DFT results

crystal; case; method; remark; (0/-1) charge transition level above the VBM of Si₀.₇₅Ge₀.₂₅ [eV]
N on Si's site near the interface of SiO2 on Si0.75Ge0.25(001) strained to Si; distance from interface 1 into the Si₀.₇₅Ge₀.₂₅: 2.4 Å; TASK; "one site in one model; includes a wider rearrangement of the stack; the same calculation in HSE06 missed its lab check"; 0.54